HSE predicts that a substitutional B impurity at the Be site (B<sub>Be</sub>) in wurtzite BeO [P6<sub>3</sub>mc] (ground-state structure at each charge state q) (remark: not checked against measurements) has a lowest diagonal component of the elastic dipole tensor in its principal axes, for charge state -1 and a Fermi level at the valence band edge (positive if it swells the crystal) of 1.3 eV, an intermediate principal component of the defect elastic dipole in charge state -1, Fermi energy at the valence-band maximum, positive for a defect that expands the host of 4.8 eV and a P<sub>1</sub> in the -1 charge state for E<sub>F</sub> = E<sub>v</sub> (elastic dipole principal values ordered P<sub>1</sub> ≥ P<sub>2</sub> ≥ P<sub>3</sub>, positive for dilatation of the crystal) of 17.2 eV.
DD-r²SCAN gives the O interstitial (O<sub>i</sub>) in Ge (ground-state structure at each charge state q) a lowest eigenvalue of the elastic dipole tensor in charge state 0 (positive for lattice expansion) of 2.5 eV, a median of the three elastic dipole tensor eigenvalues for the defect with charge 0 (positive when the crystal tends to expand) of 2.6 eV and an elastic dipole tensor, max. principal value (q = 0, > 0 for expansion) of 13.8 eV.